Within BEEF-vdW, Ca2OsInO6 [P21/c] (remark: not the ground state) is found to have a maximum site-projected spin moment of 2.058 μ_B.

Within SevenNet-l3i5 (machine-learned potential), PbSrTe2 [P-31m] is found to have an average volume per atom of 37.3 Å³ per atom.

Within MACE-MPA-0 (machine-learned potential), Zn2Ag3 [C2/m] is found to have an average volume per atom of 16.6 Å³ per atom.

Co2FeScSb2 [Pmn21] was studied in DFT (PBEsol), where its magnetization M equals 0.50 μB/atom.